Calculated properties

Task: estimate the HISS result for the Ir_{i} defect in monoclinic hafnium dioxide (net spin 0 μB at charge +1 and 1 μB at charge 0) (remark: one charge is never the lowest (negative U); the host also self-traps holes; such values missed their lab check).
Answer: classical (Franck-Condon) emission energy for radiative hole capture at charge 0 3.70 eV and vertical absorption energy for exciting a valence band electron to the defect at charge +1 6.53 eV